Computed values

DFT-HSE06 predicts that substitutional carbon on the silicon site in the vicinity of the polar-face 4H-SiC/SiO2 interface (1.3 Å into the amorphous SiO2 from interface 2, the C face, (000-1), of 4H-SiC against SiO2, at a site bonded to 4 O) (remark: one site in one model; involves a charge that breaks a bond of the interface's own) has a net spin moment (charge state -1) of 1 μB, a length of the C atom's shortest bond, to O (charge state -1) of 1.197 Å, an intrinsic atomic orbital (IAO) charge of the C atom (charge state -1) of 0.74 e and a largest Hirshfeld spin of one atom, on C (charge state -1) of 0.58 μB. ωB97M-V//r2SCAN+rVV10 with a CCSD(T) cluster correction gives the reaction Si2H6(g) + H* → Si2H5* + H2(g) (exchange with a surface group; the molecule's Si atom gives one of its own H atoms to the leaving group, and takes the surface's) at a surface Ge atom on H-covered Ge(001)-2×1 (2.56 nm² cell) (remark: not checked against measurements) an adsorption energy before reaction (negative if bound) of -0.49 eV, a reaction energy (from the separated reactants to the separated products) of -0.50 eV, a reaction energy (from the separated reactants to the adsorbed products, before desorption) of -0.57 eV and a desorption energy of the gaseous product of 0.07 eV. DFT-r2SCAN gives the carbon–gallium complex (CO–GaIn) in bixbyite indium sesquioxide [Ia-3] (charge +2, C1 symmetry, local vibrational mode: the highest of 3 found about its light atoms, an asymmetric O-C-O stretch) a share of the mode's kinetic energy (on the defect's C) of 0.68, a share of the mode's kinetic energy (on an O 1.27 Å from the defect's C, the higher in share of 2 such) of 0.16, a share of the mode's kinetic energy (on an O 1.27 Å from the defect's C, the lower in share of 2 such) of 0.15 and an angle of the motion from a ⟨110⟩ direction (for the defect's C) of 4 degrees. HSE06 ΔSCF on r2SCAN+rVV10 geometries gives a C atom (in C9H24HfN3; bonded to 3 H and C; one of 3 alike) of the adsorbed product of the step O-H* + Hf(NEtMe)4 → O-Hf(NEtMe)3* + HNEtMe on chlorinated α-Al2O3 (0001), terminal Cl at 5.1 nm⁻², bridging OH at 5.1 nm⁻² (coverage 0.73 per nm²) (remark: not checked against measurements; the product may have lower forms) a core-level C 1s binding-energy shift (relative to C bonded to 3 H and C in gaseous Hf(NEtMe)4) of 1.15 eV.